[HSE06-D3(BJ)//r2SCAN+rVV10] clean Si(001)-2×1, reaction AsH3(g) → AsH2* + H* (dissociative adsorption; AsH2 goes to the Ga atom and H to the Si atom) at the two atoms of one dimer (bare Si and bare Ga), 2.36 nm² cell (remark: r2SCAN+rVV10 missed its lab check on barriers; a lower path may exist; the adsorbed state is at another site): energy barrier measured from the adsorbed state = 1.06 eV
[RPBE//r2SCAN+rVV10] F-terminated Si(111) (one F per surface Si atom), etch step (*Si)3SiF + HCl(g) → (*Si)2SiClF + *SiH (HCl breaking the Si-Si back bond), 1.15 nm² supercell (remark: r2SCAN+rVV10 missed its lab check on barriers): activation energy Ea with respect to the adsorbed reactant state = 2.13 eV, barrier height relative to the separated reactants = 2.22 eV, reverse barrier = 1.63 eV, overall reaction barrier, taken as the greatest climb from any state to one after it = 2.22 eV
[ωB97M-V//r2SCAN+rVV10] a-Al2O3 with a surface OH coverage of 7.2 per nm², reaction O-H* + SiCl4 → O-SiCl3* + HCl, 1.11 nm² surface unit cell (remark: r2SCAN+rVV10 missed its lab check on barriers; a higher saddle may lie on the way; includes a surface proton's move; one patch of a glass that a learned potential made; other bonds change too; the slab has a lower form): reaction barrier from the adsorbed state = 0.22 eV
[optB88-vdW//r2SCAN+rVV10] a-SiO2 with a surface OH coverage of 4.1 per nm², reaction Mo(cht)(CO)3 → Mo(cht)(CO)2* + CO (Mo(cht)(CO)3 = tricarbonyl(cycloheptatriene)molybdenum), 1.45 nm² surface unit cell (remark: r2SCAN+rVV10 missed its lab check on barriers; one patch of a glass that a learned potential made; the slab has a lower form): reaction barrier from the adsorbed state = 1.80 eV, TS energy relative to separated reactants = 0.41 eV